Computed values

r2SCAN meta-GGA run on YFeGe₃ (I4mm) finished: average Y Bader charge = 1.72 e, average Fe Bader charge = -0.35 e, average Ge Bader charge = -0.46 e
r2SCAN+rVV10 run on C₇H₁₅BrN₂O (P2₁) finished: average C Bader charge = 0.35 e, average H Bader charge = 0.12 e, average O Bader charge = -1.17 e, average N Bader charge = -1.18 e, average Br Bader charge = -0.74 e
r2SCAN meta-GGA run on inverse Heusler Mn₂CoSi (F4̄3m) finished: average Mn Bader charge = 0.25 e, average Co Bader charge = -0.34 e, average Si Bader charge = -0.16 e
r2SCAN meta-GGA run on NaLi₆BiO₆ (R3̄m) finished: average Na Bader charge = 0.89 e, average Li Bader charge = 0.88 e, average Bi Bader charge = 2.54 e, average O Bader charge = -1.45 e
r2SCAN meta-GGA run on GaAlN2 (Pmc21) finished: average Ga Bader charge = 1.65 e, average Al Bader charge = 2.49 e, average N Bader charge = -2.07 e
r2SCAN meta-GGA run on MgMn₅S₈ (I4̄m2) finished: average Mg Bader charge = 1.67 e, average Mn Bader charge = 1.34 e, average S Bader charge = -1.04 e
r2SCAN meta-GGA run on Ti4Co5Ga (P4/mmm) finished: average Ti Bader charge = 1.34 e, average Co Bader charge = -1.10 e, average Ga Bader charge = 0.12 e
r2SCAN meta-GGA run on Y₁₁Mg₉Zn₄ (Cmmm) finished: average Y Bader charge = 1.19 e, average Mg Bader charge = -0.34 e, average Zn Bader charge = -2.45 e
r2SCAN meta-GGA run on GdAuSn (P6₃mc) finished: average Gd Bader charge = 1.57 e, average Au Bader charge = -1.30 e, average Sn Bader charge = -0.27 e
r2SCAN meta-GGA run on Ca₂MgAu₄Si₃ (P4̄m2) finished: average Ca Bader charge = 1.45 e, average Mg Bader charge = 1.57 e, average Au Bader charge = -1.33 e, average Si Bader charge = 0.28 e
r2SCAN+rVV10 run on SrCaBiI (R3̄m) finished: average Sr Bader charge = 1.50 e, average Ca Bader charge = 1.37 e, average Bi Bader charge = -2.06 e, average I Bader charge = -0.81 e
r2SCAN+rVV10 run on Fr₅KH₆ (C2/m) finished: average Fr Bader charge = 0.75 e, average K Bader charge = 0.80 e, average H Bader charge = -0.76 e